{"formula": "monoclinic hafnia", "sg": "P2₁/c, No. 14", "case": "point defect V_Hf, spin magnetic moments of 1 and 0 μB in charge states -3 and -4, respectively", "xc": "DFT-HSE06", "remark": "one charge is never the lowest (negative U); such energies were too low in their lab check", "vertical optical emission energy, conduction band to defect, charge -3 before capture [eV]": 2.15, "E_opt (vertical), electron photoionization to the conduction band from charge -4 [eV]": 5.07}
{"formula": "diamond cubic Si", "sg": "Fd-3m", "case": "vacancy of Si next to interstitial Cl, net spin 1 μB at charge +2 and 0 μB at charge +1", "xc": "DD-r²SCAN", "remark": "may be a broken-symmetry spin state; such values missed their lab check", "vertical optical emission energy, conduction band to defect, charge +2 before capture [eV]": 0.99, "E_opt (vertical), electron photoionization to the conduction band from charge +1 [eV]": 1.14, "vertical optical transition energy for hole ionization at q = +2 [eV]": 0.16}
{"formula": "bixbyite In2O3", "sg": "Ia-3", "case": "vacancy of In, on the In site with 6 O neighbours at a mean 2.19 Å, net spin 1 μB at charge 0 and 0 μB at charge -1", "xc": "DFT-HSE06", "remark": "one charge is never the lowest (negative U); a lower electronic state was found; the host also self-traps holes; such energies were too low in their lab check", "vertical photoluminescence energy for hole capture at charge -1 [eV]": 0.73}
{"formula": "β-silicon nitride", "sg": "P6₃/m, No. 176", "case": "point defect Cᵢ, spin magnetic moments of 0 and 1 μB in charge states +2 and +1, respectively", "xc": "DFT-r2SCAN", "remark": "such energies were too low in their lab check", "vertical optical emission energy, conduction band to defect, charge +2 before capture [eV]": 3.23, "vertical optical transition energy for hole ionization at q = +2 [eV]": 1.76}
{"formula": "IGZO", "sg": "P2/m, No. 10", "case": "point defect Mn_Ga, ordered cations, spin moment of 2 μB in the +2 charge state and 3 μB in the +1 charge state", "xc": "DFT-HSE06", "remark": "such energies were too low in their lab check", "vertical optical emission energy, conduction band to defect, charge +2 before capture [eV]": 1.47, "vertical optical transition energy for hole ionization at q = +2 [eV]": 1.55}
{"formula": "diamond-cubic Ge", "sg": "Fd-3m", "case": "Co on Ge's site, net spin 2 μB at charge -1 and 3 μB at charge -2", "xc": "DFT-r2SCAN", "remark": "depends on the cell's size; this level is far from its measurements; such energies were too low in their lab check", "vertical optical emission energy, conduction band to defect, charge -1 before capture [eV]": 0.11, "E_opt (vertical), electron photoionization to the conduction band from charge -2 [eV]": 0.16, "vertical photoluminescence energy for hole capture at charge -2 [eV]": 0.29, "vertical optical transition energy for hole ionization at q = -1 [eV]": 0.34}
{"formula": "4H-silicon carbide", "sg": "P6₃mc, No. 186", "case": "point defect Irᵢ, spin magnetic moments of 0 and 1 μB in charge states +1 and 0, respectively", "xc": "DFT-HSE06", "remark": "such energies were too low in their lab check", "vertical optical emission energy, conduction band to defect, charge +1 before capture [eV]": 0.81, "E_opt (vertical), electron photoionization to the conduction band from charge 0 [eV]": 2.11, "vertical photoluminescence energy for hole capture at charge 0 [eV]": 1.03, "vertical optical transition energy for hole ionization at q = +1 [eV]": 2.33}
{"formula": "m-zirconium dioxide", "case": "point defect V_Zr, net spin moment: 1 μB for charge -1, 0 μB for charge -2, metastable defect configuration for charge -1", "xc": "DD-r²SCAN", "remark": "one charge is never the lowest (negative U); such values missed their lab check", "vertical optical emission energy, conduction band to defect, charge -1 before capture [eV]": 1.96, "E_opt (vertical), electron photoionization to the conduction band from charge -2 [eV]": 5.19}
{"formula": "alpha-quartz SiO2", "sg": "P3221", "case": "interstitial Ir, net spin 0 μB at charge +3 and 1 μB at charge +2, in a metastable form at charge +2", "xc": "DFT-HSE06", "remark": "a lower electronic state was found; an unsure charge correction; such energies were too low in their lab check", "vertical optical emission energy, conduction band to defect, charge +3 before capture [eV]": 5.78, "vertical optical transition energy for hole ionization at q = +3 [eV]": 2.04}
{"formula": "wurtzite gallium(III) nitride", "case": "V_Ga-V_N, spin magnetic moments of 1 and 0 μB in charge states -1 and -2, respectively", "xc": "DD-r²SCAN", "remark": "such values missed their lab check", "vertical optical emission energy, conduction band to defect, charge -1 before capture [eV]": 0.91, "E_opt (vertical), electron photoionization to the conduction band from charge -2 [eV]": 2.18, "vertical photoluminescence energy for hole capture at charge -2 [eV]": 1.51, "vertical optical transition energy for hole ionization at q = -1 [eV]": 2.78}
{"formula": "α-aluminum oxide", "case": "point defect V_Al, net spin moment: 2 μB for charge +1, 3 μB for charge 0, metastable defect configuration for charge +1", "xc": "HISS", "remark": "may be a broken-symmetry spin state; the spin is unsure; such values missed their lab check", "vertical optical emission energy, conduction band to defect, charge +1 before capture [eV]": 6.43, "vertical optical transition energy for hole ionization at q = +1 [eV]": 3.02}
{"formula": "beta-gallium(III) oxide", "sg": "C2/m, No. 12", "case": "point defect Nᵢ, net spin moment: 2 μB for charge +1, 1 μB for charge 0, metastable defect configuration for charge +1", "xc": "DD-r²SCAN", "remark": "such values missed their lab check", "vertical optical emission energy, conduction band to defect, charge +1 before capture [eV]": 1.08, "E_opt (vertical), electron photoionization to the conduction band from charge 0 [eV]": 4.13}
{"formula": "ordered Hf₀.₅Zr₀.₅O₂", "sg": "Pc, No. 7", "case": "point defect Co_Hf, net spin moment: 2 μB for charge +1, 3 μB for charge 0, metastable defect configuration for charge 0", "xc": "DFT-r2SCAN", "remark": "the same atoms are lower as another defect; a lower electronic state was found; such energies were too low in their lab check", "vertical optical emission energy, conduction band to defect, charge +1 before capture [eV]": 2.83}